With r²SCAN, we obtain for BaSrThO4 in Pmc2_1 a density of 6.79 g/cm3, a signed distance to the hull of all other phases (positive above) of 24 meV/atom and a crystal binding energy relative to isolated atoms of 6.44 eV per atom.

Calculations on CsBiTe2 in R-3m with r2SCAN+rVV10 yield a density of 6.14 g/cm3, a signed distance to the hull of all other phases (positive above) of -30 meV/atom and a crystal binding energy relative to isolated atoms of 2.83 eV per atom.

With r²SCAN, we obtain for TaCoOsGe in F-43m a density of 14.59 g/cm3, a signed distance to the hull of all other phases (positive above) of 74 meV/atom and a crystal binding energy relative to isolated atoms of 6.37 eV per atom.

Calculations on LiTi2O2 in R-3m with r²SCAN yield a density of 4.16 g/cm3, a crystal binding energy relative to isolated atoms of 5.67 eV per atom and a density of states at the Fermi energy of 0.368 per eV per atom.

With r2SCAN+rVV10, we obtain for La2Os2S in P6_3/mmc a density of 9.28 g/cm3, a signed distance to the hull of all other phases (positive above) of 53 meV/atom, a crystal binding energy relative to isolated atoms of 6.67 eV per atom and a density of states at the Fermi energy of 0.90 per eV per atom.

With r2SCAN+rVV10, we obtain for Y3Bi5Se12 in Cm a density of 6.47 g/cm3, a signed distance to the hull of all other phases (positive above) of 24 meV/atom and a crystal binding energy relative to isolated atoms of 3.98 eV per atom.

With r2SCAN+rVV10, we obtain for La3YTe6 in R-3c a density of 6.33 g/cm3, a signed distance to the hull of all other phases (positive above) of 64 meV/atom and a crystal binding energy relative to isolated atoms of 4.98 eV per atom.

In experiments on TiCl2 (P-3m1), the density is 3.13 g/cm³ (298 K). Calculations on CdI2-type TiCl2 with r2SCAN+U+rVV10 yield a density of 2.86 g/cm3 and a signed distance to the hull of all other phases (positive above) of -95 meV/atom.